Computed values

| Crystal | Symmetry | System | Method | Ionization potential [eV] | measured |
|---|---|---|---|---|---|
| chalcopyrite copper indium sulfide | I-42d | (110) surface, 3.9-Å-thick slab | DFT-PBEsol | 5.42 | CuInS2 (I-42d): ionisation energy = 5.05 eV |